Simulation summary

compound  case  theory  remark  result
Hf(OMe)4 adsorbed on bare Cu2O(111)  molecular adsorption, coverage 0.81 nm⁻²  r²SCAN+rVV10  -  deformation energy of the surface 1.12 eV; deformation energy of the adsorbate 1.78 eV; interaction energy of the deformed adsorbate and surface -6.33 eV; nonlocal dispersion term of the adsorption energy -0.72 eV
Hf(OtBu)4 adsorbed on amorphous Si3N4 with 4.3 NH2 and 4.3 NH per nm²  molecular adsorption, coverage 0.43 nm⁻²  r²SCAN+rVV10  one small patch, and a learned potential made the glass; the surface is metastable, as it has a lower form  deformation energy of the surface 0.23 eV; deformation energy of the adsorbate 0.43 eV; interaction energy of the deformed adsorbate and surface -1.83 eV; nonlocal dispersion term of the adsorption energy -0.89 eV
RuCpEt(CO)2 adsorbed on amorphous Al2O3 with 7.2 OH per nm²  molecular adsorption, coverage 0.90 nm⁻²  r²SCAN+rVV10  one small patch, and a learned potential made the glass; the surface is metastable, as it has a lower form  deformation energy of the surface 0.26 eV; deformation energy of the adsorbate 0.09 eV; interaction energy of the deformed adsorbate and surface -1.34 eV; nonlocal dispersion term of the adsorption energy -0.55 eV
CF adsorbed on bare NiSi(010), in the setting Pnma, whose b is the shortest axis  coverage 0.89 per nm², intact  r²SCAN+rVV10  the thin slab distorts; the surface is metastable, as it has a lower form; a bond of the surface opens  deformation energy of the surface 0.22 eV; deformation energy of the adsorbate 0.17 eV; interaction energy of the deformed adsorbate and surface -4.87 eV; nonlocal dispersion term of the adsorption energy -0.16 eV; zero-point energy change on adsorption 0.09 eV; highest harmonic wavenumber of the adsorbate 1031 cm-1
EtOH adsorbed on hydroxylated wurtzite ZnO(10-10), with 3.0 terminal OH, 3.0 bridging OH and 3.0 H2O per nm²  molecular adsorption, coverage 0.75 nm⁻²  r²SCAN+rVV10  -  deformation energy of the surface 0.43 eV; deformation energy of the adsorbate 0.06 eV; interaction energy of the deformed adsorbate and surface -1.31 eV; nonlocal dispersion term of the adsorption energy -0.25 eV
MeSO3H adsorbed on Ru(0001), with a full layer of H in fcc hollows  molecular adsorption, coverage 0.99 nm⁻²  r²SCAN+rVV10  -  deformation energy of the surface 0.01 eV; deformation energy of the adsorbate 0.02 eV; interaction energy of the deformed adsorbate and surface -0.48 eV; nonlocal dispersion term of the adsorption energy -0.29 eV
XeF2 adsorbed on Cl-terminated Si(100)-(2×1) with one Cl per dimer atom  molecular adsorption, coverage 0.85 nm⁻²  r²SCAN+rVV10  at best metastable, as a reacted form is lower in r2SCAN+rVV10  deformation energy of the surface 0.18 eV; deformation energy of the adsorbate 0.02 eV; interaction energy of the deformed adsorbate and surface -0.49 eV; nonlocal dispersion term of the adsorption energy -0.24 eV; zero-point energy change on adsorption 0.02 eV; highest harmonic wavenumber of the adsorbate 544 cm-1
SiMe3(OH) adsorbed on α-cristobalite SiO2(101) with 4.9 single silanols per nm²  molecular adsorption, coverage 0.61 nm⁻²  r²SCAN+rVV10  -  deformation energy of the surface 0.28 eV; deformation energy of the adsorbate 0.03 eV; interaction energy of the deformed adsorbate and surface -1.24 eV; nonlocal dispersion term of the adsorption energy -0.22 eV
MoO2Cl2 on a suspended single layer of MoS2  molecular adsorption, coverage 0.72 nm⁻²  r²SCAN+rVV10  -  deformation energy of the surface 0.00 eV; deformation energy of the adsorbate 0.00 eV; interaction energy of the deformed adsorbate and surface -0.41 eV; nonlocal dispersion term of the adsorption energy -0.30 eV; zero-point energy change on adsorption 0.01 eV; highest harmonic wavenumber of the adsorbate 1031 cm-1
AlMe2Cl adsorbed on GaN(0001), with OH on three in four of the top Ga atoms and H2O on the rest  molecular adsorption, coverage 0.95 nm⁻²  r²SCAN+rVV10  the slab has an unscreened polarization field; the surface is metastable, as it has a lower form  deformation energy of the surface 0.66 eV; deformation energy of the adsorbate 0.71 eV; interaction energy of the deformed adsorbate and surface -3.12 eV; nonlocal dispersion term of the adsorption energy -0.36 eV
SiMe4 adsorbed on bare anatase TiO2(101)  molecular adsorption, coverage 0.86 nm⁻²  r²SCAN+rVV10  -  deformation energy of the surface 0.04 eV; deformation energy of the adsorbate 0.03 eV; interaction energy of the deformed adsorbate and surface -0.73 eV; nonlocal dispersion term of the adsorption energy -0.35 eV
SiCl4 on As-dimer-terminated GaAs(100)-(2×2) with an H coverage of one per dimer  molecular adsorption, coverage 0.78 nm⁻²  r²SCAN+rVV10  -  deformation energy of the surface 0.01 eV; deformation energy of the adsorbate 0.00 eV; interaction energy of the deformed adsorbate and surface -0.42 eV; nonlocal dispersion term of the adsorption energy -0.33 eV; zero-point energy change on adsorption 0.01 eV; highest harmonic wavenumber of the adsorbate 614 cm-1
CF2 on an otherwise clean Cu(100) surface  molecular adsorption, coverage 0.99 nm⁻²  r²SCAN+rVV10  -  deformation energy of the surface 0.08 eV; deformation energy of the adsorbate 0.07 eV; interaction energy of the deformed adsorbate and surface -2.06 eV; nonlocal dispersion term of the adsorption energy -0.20 eV; zero-point energy change on adsorption 0.05 eV; highest harmonic wavenumber of the adsorbate 1052 cm-1
SiH2(NHtBu)2 adsorbed on Si0.5Ge0.5(100)-(2×1), with one Cl on each dimer atom  molecular adsorption, coverage 0.41 nm⁻²  r²SCAN+rVV10  one random arrangement of the alloy  deformation energy of the surface 0.00 eV; deformation energy of the adsorbate 0.01 eV; interaction energy of the deformed adsorbate and surface -0.51 eV; nonlocal dispersion term of the adsorption energy -0.37 eV
SiF4(ads) on a-InGaZnO4, OH site density 6.9 /nm²  molecular adsorption, coverage 0.86 nm⁻²  r²SCAN+rVV10  one small patch, and a learned potential made the glass; the surface is metastable, as it has a lower form; a bond of the surface opens  deformation energy of the surface 2.31 eV; deformation energy of the adsorbate 4.28 eV; interaction energy of the deformed adsorbate and surface -8.03 eV; nonlocal dispersion term of the adsorption energy -0.32 eV; zero-point energy change on adsorption 0.02 eV; highest harmonic wavenumber of the adsorbate 947 cm-1
N2O adsorbate on TiN(111) with a mixed O/O-H termination (2:1) that completely fills the next-layer N sites  molecular adsorption, coverage 1.08 nm⁻²  r²SCAN+rVV10  an idealized termination; at best metastable, as a reacted form is lower in r2SCAN+rVV10  deformation energy of the surface 0.01 eV; deformation energy of the adsorbate 0.00 eV; interaction energy of the deformed adsorbate and surface -0.40 eV; nonlocal dispersion term of the adsorption energy -0.15 eV; zero-point energy change on adsorption 0.02 eV; highest harmonic wavenumber of the adsorbate 2364 cm-1
octafluorocyclobutane adsorbed on bare Mo(110)  molecular adsorption, coverage 0.89 nm⁻²  r²SCAN+rVV10  -  deformation energy of the surface 0.00 eV; deformation energy of the adsorbate 0.01 eV; interaction energy of the deformed adsorbate and surface -0.42 eV; nonlocal dispersion term of the adsorption energy -0.35 eV
SiH2(NMe2)2 adsorbed on Ir(111), with a quarter layer of O in fcc hollows (2×2)  coverage 0.98 per nm², intact  r²SCAN+rVV10  at best metastable, as a reacted form is lower in r2SCAN+rVV10  deformation energy of the surface 0.07 eV; deformation energy of the adsorbate 0.60 eV; interaction energy of the deformed adsorbate and surface -2.49 eV; nonlocal dispersion term of the adsorption energy -0.72 eV
iPrOH adsorbed on bare monoclinic ZrO2(-111)  molecular adsorption, coverage 0.75 nm⁻²  r²SCAN+rVV10  -  deformation energy of the surface 0.41 eV; deformation energy of the adsorbate 0.15 eV; interaction energy of the deformed adsorbate and surface -2.12 eV; nonlocal dispersion term of the adsorption energy -0.33 eV
NH/CoSi2(111) adsorption system, bare substrate with Si-Co-Si trilayer termination  molecular adsorption, coverage 0.91 nm⁻²  r²SCAN+rVV10  a bond of the surface opens  deformation energy of the surface 0.91 eV; deformation energy of the adsorbate 0.01 eV; interaction energy of the deformed adsorbate and surface -5.76 eV; nonlocal dispersion term of the adsorption energy -0.18 eV; zero-point energy change on adsorption 0.20 eV; highest harmonic wavenumber of the adsorbate 3410 cm-1
HfCl4 adsorbed on bare InP(110)  coverage 0.68 per nm², intact  r²SCAN+rVV10  -  deformation energy of the surface 0.60 eV; deformation energy of the adsorbate 2.68 eV; interaction energy of the deformed adsorbate and surface -4.77 eV; nonlocal dispersion term of the adsorption energy -0.46 eV; zero-point energy change on adsorption 0.01 eV; highest harmonic wavenumber of the adsorbate 364 cm-1
SiMe3Cl adsorbed on bare Rh(111)  coverage 1.01 per nm², intact  r²SCAN+rVV10  at best metastable, as a reacted form is lower in r2SCAN+rVV10  deformation energy of the surface 0.04 eV; deformation energy of the adsorbate 0.05 eV; interaction energy of the deformed adsorbate and surface -0.98 eV; nonlocal dispersion term of the adsorption energy -0.50 eV
AlEt3 adsorbed on hydroxylated monoclinic HfO2(-111), with 2.3 terminal OH and 2.3 bridging OH per nm²  molecular adsorption, coverage 0.76 nm⁻²  r²SCAN+rVV10  a bond of the surface opens  deformation energy of the surface 0.81 eV; deformation energy of the adsorbate 0.91 eV; interaction energy of the deformed adsorbate and surface -3.97 eV; nonlocal dispersion term of the adsorption energy -0.67 eV
NO adsorbate on a free graphene layer  molecular adsorption, coverage 0.77 nm⁻²  r²SCAN+rVV10  -  deformation energy of the surface 0.00 eV; deformation energy of the adsorbate 0.00 eV; interaction energy of the deformed adsorbate and surface -0.16 eV; nonlocal dispersion term of the adsorption energy -0.09 eV; zero-point energy change on adsorption 0.01 eV; highest harmonic wavenumber of the adsorbate 1910 cm-1
EtOH adsorbed on fluorinated bixbyite In2O3(111), with 3.4 bridging F per nm²  molecular adsorption, coverage 0.56 nm⁻²  r²SCAN+rVV10  -  deformation energy of the surface 0.20 eV; deformation energy of the adsorbate 0.07 eV; interaction energy of the deformed adsorbate and surface -1.70 eV; nonlocal dispersion term of the adsorption energy -0.26 eV
AlMe3 adsorbed on AlN(0001), with NH2 on three in four of the top Al atoms and NH3 on the rest  molecular adsorption, coverage 1.00 nm⁻²  r²SCAN+rVV10  the slab has an unscreened polarization field  deformation energy of the surface 0.45 eV; deformation energy of the adsorbate 0.59 eV; interaction energy of the deformed adsorbate and surface -2.22 eV; nonlocal dispersion term of the adsorption energy -0.37 eV
Cl2 on hydroxylated rutile SnO2(110) (4.7 terminal OH, 4.7 bridging OH per nm²)  molecular adsorption, coverage 0.78 nm⁻²  r²SCAN+rVV10  -  deformation energy of the surface 0.06 eV; deformation energy of the adsorbate 0.02 eV; interaction energy of the deformed adsorbate and surface -0.50 eV; nonlocal dispersion term of the adsorption energy -0.19 eV; zero-point energy change on adsorption 0.02 eV; highest harmonic wavenumber of the adsorbate 470 cm-1
C2H6 on the clean bixbyite Y2O3(111) surface  molecular adsorption, coverage 0.52 nm⁻²  r²SCAN+rVV10  -  deformation energy of the surface 0.01 eV; deformation energy of the adsorbate 0.01 eV; interaction energy of the deformed adsorbate and surface -0.52 eV; nonlocal dispersion term of the adsorption energy -0.22 eV
adsorbed F on the (2×1)-reconstructed Ge(100) surface with each dimer atom capped by one H  0.78/nm² coverage  r²SCAN+rVV10  a bond of the surface opens  deformation energy of the surface 1.81 eV; interaction energy of the deformed adsorbate and surface -4.99 eV; nonlocal dispersion term of the adsorption energy -0.06 eV; zero-point energy change on adsorption 0.05 eV; highest harmonic wavenumber of the adsorbate 599 cm-1
MoF6 on an otherwise clean W(110) surface  molecular adsorption, coverage 0.88 nm⁻²  r²SCAN+rVV10  partly dissociated, with a bond stretched by over 18%; at best metastable, as a reacted form is lower in r2SCAN+rVV10  deformation energy of the surface 0.33 eV; deformation energy of the adsorbate 4.80 eV; interaction energy of the deformed adsorbate and surface -8.44 eV; nonlocal dispersion term of the adsorption energy -0.51 eV
atomic chlorine adsorbate on unpassivated RuO2(110)  0.85/nm² coverage  r²SCAN+rVV10  the slab's magnetism is unchecked; the slab's magnetism is probably much exaggerated  deformation energy of the surface 0.28 eV; interaction energy of the deformed adsorbate and surface -3.26 eV; nonlocal dispersion term of the adsorption energy -0.18 eV; zero-point energy change on adsorption 0.03 eV; highest harmonic wavenumber of the adsorbate 356 cm-1
AlEt3 adsorbed on hydroxylated hexagonal La2O3(0001), with 10.0 OH per nm²  molecular adsorption, coverage 0.83 nm⁻²  r²SCAN+rVV10  one of several forms of this termination; the surface is metastable, as it has a lower form  deformation energy of the surface 0.50 eV; deformation energy of the adsorbate 0.68 eV; interaction energy of the deformed adsorbate and surface -3.64 eV; nonlocal dispersion term of the adsorption energy -0.50 eV